Calculated properties

Task: estimate the HSE06@PBE result for a thin (10-10)-oriented layer of MgTe (about 12 Å thick, with Se for the outermost Te).
Answer: calculated minimum direct band gap 3.205 eV